DFT results

| compound | system | method | remark | result |
|---|---|---|---|---|
| gas-phase reaction Sb(NMe2)3 → SbH(NMe2)2 + MeN=CH2 | - | ωB97M-V//PBE0-D3(BJ) in PySCF | not checked against measurements | reaction enthalpy at 298 K 107.7 kJ/mol |
| defect complex of an oxygen vacancy and an added fluorine atom near the a-HfO2/a-In3GaZn2O8 heterointerface | within non-crystalline HfO2, 0.8 Å from interface no. 1 | r²SCAN | one site in one model; shallow levels aren't counted | stable charge across the gap of amorphous In3GaZn2O8 1 e |
| stack of MoSe2, WSe2 and WSe2 (bottom to top) in AbA BcB CbC stacking | stacking notation starts at the bottom, capitals mark anions, common in-plane lattice imposed on the layers | r2SCAN+rVV10 | not checked against measurements | calculated band gap 1.13 eV |
| gas-phase dissociative electron attachment e⁻ + Ti(tBu)Cl3 → TiCl3⁻ + tBu | - | PBE0-D3(BJ)//ωB97X-D3(BJ) | not checked against measurements | thermochemical threshold energy at 0 K -0.17 eV |
| amorphous Si3N4 bearing 4.3 fluorine atoms and 4.3 NH groups per square nanometer | reaction F* + HfCl4 → Cl* + HfFCl3, 1.16 nm² slab cell, gas phase at 10 Pa | transition-state theory on ωB97M-V//r2SCAN+rVV10 | r2SCAN+rVV10 missed its lab check on sticking probabilities; its edge-sharing tetrahedra may be unusually reactive; one patch of a glass that a learned potential made; the slab has a lower form | log10 of the net rate per site in s⁻¹, ignoring competing reactions (150 °C) -1.7; log10 of the net rate per site in s⁻¹, ignoring competing reactions (250 °C) -1.6; log10 of the net rate per site in s⁻¹, ignoring competing reactions (350 °C) -1.4; log10 of the net rate per site in s⁻¹, ignoring competing reactions (450 °C) -1.3 |
| gaseous NFCl2⁻ | doublet, in loosely held pieces, anion of: dichlorofluoroamine | ωB97X-D3(BJ) | - | zero-point energy 0.151 eV |
| amorphous In-Ga-Zn oxide (In:Ga:Zn = 2:1:2) | O atom (neighbours Zn at 2.03 Å (which has 4 O), In at 2.09 Å (5 O), In at 2.12 Å (5 O), In at 2.34 Å (6 O); 2.43 Å from the defect) at an O vacancy (charge +2; the missing O was bonded to 2 In and 2 Zn; nearest metals In at 2.4 Å, Zn at 2.7 Å, In at 2.8 Å, Zn at 3.2 Å and In at 3.6 Å), 1 eV broadening, energy scale calibrated to ZnO's measured peak | r2SCAN with a full core hole | such values missed their lab check; a learned potential made the glass; includes a lasting rearrangement of the glass | onset of the O K-edge absorption (where the cross-section reaches 0.25 Mb) 531.69 eV; centroid of the O K-edge absorption (over 528 to 548 eV) 538.34 eV; peak energy of the O K-edge absorption (1st of 2 peaks) 534.9 eV; peak energy of the O K-edge absorption (2nd of 2 peaks) 537.3 eV |
| bare Mo(110) vs. a-SiO2 (4.1 OH/nm²) | initial uptake of MoO2Br2 after the inhibitor bis(dimethylamino)dimethylsilane (100 Pa; a layer with a one-molecule gap in each cell wherever it stays), p_precursor = 10 Pa | transition-state theory on r2SCAN+rVV10 (no better than guessing on published processes) | this method missed its lab check on sticking probabilities; first steps on ideal surfaces, not a film's selectivity; one patch of a glass that a learned potential made; the slab has a lower form; this approach missed its lab check on selectivity; uptake on Mo(110) is rough | log10 of the uptake rate on Mo(110) over that on SiO2 (250 °C) 4.4 |